First-principles data

Task: estimate the r2SCAN on HSE06 geometries result for a complex of a calcium dopant on a gallium site and a cadmium dopant on a gallium site in wurtzite gallium(III) nitride (charge +1, spin 3/2, about C1 symmetry, nucleus: Ga with 4 N at 1.92 to 1.96 Å, 1.96 Å from the atom with the most spin, the higher in isotropic coupling's size of 2 such) (remark: a state with opposed spins is lower; the ground state is unsure; the isotropic part lacks core polarization; in a test radical the isotropic part was over 25% off the all-electron value).
Answer: Fermi contact term for ⁶⁹Ga -31.5 MHz and dipolar hyperfine coupling T(⁶⁹Ga) (A∥ = A_iso + 2T) 0.83 MHz